DFT results

When ScSiTe (P-3m1) is calculated with r²SCAN, the density is 4.43 g cm⁻³, the signed distance to the hull of all other phases (positive above) is 231 meV/atom, the cohesive energy (E$_{coh}$) is 4.41 eV/atom and the N(E$_{F}$) is 0.20 per eV per atom.

We ran r²SCAN on Na$_{2}$MoO$_{4}$ (Fddd) and found that its density is 3.27 g cm⁻³, its signed distance to the hull of all other phases (positive above) is 37 meV/atom and its cohesive energy (E$_{coh}$) is 4.94 eV/atom. Experimentally, Na2MoO4 (cubic, H1_1 type, Fd-3m) has a density of 3.6 g/cm³.

When LaBiO$_{3}$ (P3m1) is calculated with r²SCAN, the density is 8.13 g cm⁻³ and the cohesive energy (E$_{coh}$) is 5.42 eV/atom.

We ran r²SCAN on LaTc$_{2}$Si$_{2}$ (I4/mmm) and found that its density is 7.04 g cm⁻³, its signed distance to the hull of all other phases (positive above) is 10 meV/atom, its cohesive energy (E$_{coh}$) is 5.79 eV/atom and its N(E$_{F}$) is 0.65 per eV per atom.

We ran GGA-PBE on Ti$_{3}$MoC$_{4}$ (Pmmm) and found that its density is 5.87 g cm⁻³, its signed distance to the hull of all other phases (positive above) is 5 meV/atom, its cohesive energy (E$_{coh}$) is 7.35 eV/atom and its N(E$_{F}$) is 0.37 per eV per atom.

When SiHBr (Pnma) is calculated with r²SCAN+rVV10, the density is 2.80 g cm⁻³, the signed distance to the hull of all other phases (positive above) is 48 meV/atom and the cohesive energy (E$_{coh}$) is 3.21 eV/atom.

When Li$_{3}$PtH$_{3}$ (P4/mmm) is calculated with r²SCAN, the density is 5.48 g cm⁻³, the signed distance to the hull of all other phases (positive above) is 16 meV/atom, the cohesive energy (E$_{coh}$) is 3.00 eV/atom and the N(E$_{F}$) is 0.08 per eV per atom.

We ran GGA-PBEsol on gamma-CuTi-type TiAg and found that its density is 7.79 g cm⁻³ and its N(E$_{F}$) is 0.37 per eV per atom.

When H3SI (R3m) is calculated with r²SCAN+D4, the density is 3.01 g cm⁻³.

When alpha-Ca(BH$_{4}$)$_{2}$ (Fddd) is calculated with r²SCAN, the density is 1.11 g cm⁻³, the signed distance to the hull of all other phases (positive above) is -115 meV/atom and the cohesive energy (E$_{coh}$) is 3.42 eV/atom. Measurements on Ca(BH4)2 (phase not stated) find a density of 1.069 g/cm³.

When Rb3BN2 (R-3c) is calculated with r²SCAN, the density is 3.72 g cm⁻³, the signed distance to the hull of all other phases (positive above) is 5 meV/atom and the cohesive energy (E$_{coh}$) is 3.50 eV/atom.

When CsRu$_{2}$As$_{2}$ (I4/mmm) is calculated with r²SCAN, the density is 6.61 g cm⁻³, the signed distance to the hull of all other phases (positive above) is -77 meV/atom, the cohesive energy (E$_{coh}$) is 4.30 eV/atom and the N(E$_{F}$) is 0.56 per eV per atom.